Relaxed structures from a DFT study of the aqueous cleavage of the Si-N bond of Si(OSi(OH)3)(OH)2-NHSiH3 (a cluster model of nitride with silica on it) by HF with HCl; 3 further explicit waters, its parts already together

They can include metastable forms and fragments. Learned potentials proposed many of the starting structures.

The reactants' complex (1 Cl, 1 F, 17 H, 1 N, 9 O and 3 Si atoms, singlet), relaxed in B3LYP-D4 in a continuum of water:
32
pbc="F F F"
O -2.204 -2.804 0.157
Si -0.68 -2.304 0.413
O 0.346 -3.562 0.401
O -0.515 -1.504 1.841
O -0.196 -1.308 -0.787
Si -0.213 0.045 -1.66
O 0.991 0.16 -2.711
O -1.606 0.333 -2.42
N -0.006 1.387 -0.431
Si -0.287 3.121 -0.965
F 2.536 0.835 0.697
Cl -3.932 -0.33 -0.539
O 1.982 -0.686 2.423
O 3.405 -0.166 -1.71
O -1.934 0.777 1.59
H -2.872 -2.105 -0.059
H 0.233 -4.286 1.034
H -1.065 -0.684 1.941
H 1.934 0.007 -2.396
H -2.444 0.154 -1.915
H 0.946 1.297 -0.011
H 0.289 3.964 0.098
H 0.407 3.283 -2.256
H -1.747 3.271 -1.08
H 3.665 -1.098 -1.643
H -0.659 1.212 0.374
H 1.047 -0.998 2.277
H 2.292 0.153 1.496
H 1.994 -0.253 3.293
H 3.246 0.124 -0.787
H -2.213 1.4 2.278
H -2.738 0.563 1.057

The products' complex (1 Cl, 1 F, 17 H, 1 N, 9 O and 3 Si atoms, singlet), relaxed in B3LYP-D4 in a continuum of water:
32
pbc="F F F"
O 2.27 1.7 1.523
Si 2.842 0.812 0.281
O 2.977 -0.746 0.717
O 4.307 1.409 -0.123
O 1.818 0.941 -0.997
Si 0.273 1.015 -1.47
O -0.348 -0.478 -1.625
O -0.621 1.98 -0.52
N -2.828 -1.196 -0.383
Si -3.329 -2.838 -1.018
F 0.235 1.699 -2.917
Cl -1.358 -1.902 2.309
O -0.574 1.139 1.981
O 0.768 -2.194 0.072
O 1.066 3.981 0.762
H 1.922 2.607 1.302
H 2.207 -1.343 0.535
H 4.823 0.964 -0.812
H 0.087 -1.201 -1.086
H -0.725 1.663 0.43
H -3.59 -0.504 -0.367
H -3.842 -2.607 -2.381
H -4.362 -3.33 -0.09
H -2.098 -3.646 -0.997
H -2.458 -1.291 0.597
H -2.041 -0.793 -0.936
H 0.393 1.2 2.104
H -0.794 0.187 2.111
H 0.117 -2.201 0.821
H 0.892 -3.122 -0.182
H 0.399 3.542 0.197
H 1.57 4.551 0.162

An intermediate (1 Cl, 1 F, 17 H, 1 N, 9 O and 3 Si atoms, singlet), relaxed in B3LYP-D4 in a continuum of water:
32
pbc="F F F"
O 1.019 -2.648 -1.903
Si 0.338 -1.981 -0.579
O -1.247 -2.446 -0.583
O 1.14 -2.521 0.73
O 0.271 -0.381 -0.639
Si 0.568 1.233 -0.64
O -0.442 2.195 0.284
O 1.931 1.825 -1.379
N 1.68 1.041 0.971
Si 3.331 0.339 0.746
F -0.392 1.487 -2.053
Cl 0.32 -0.983 3.228
O -3.074 -0.679 0.091
O -3.035 0.826 -1.985
O -2.025 0.638 1.969
H 1.983 -2.624 -2.001
H -1.473 -3.382 -0.469
H 0.894 -2.114 1.602
H -1.145 2.635 -0.219
H 1.829 2.065 -2.312
H 1.166 0.488 1.684
H 4.257 1.458 0.486
H 3.298 -0.62 -0.372
H 3.69 -0.349 2.005
H -2.1 1.112 -2.083
H 1.775 1.974 1.39
H -2.421 -1.405 -0.148
H -2.653 -0.147 0.893
H -3.549 1.644 -1.895
H -3.099 -0.047 -0.721
H -1.482 1.294 1.475
H -1.353 0.074 2.427
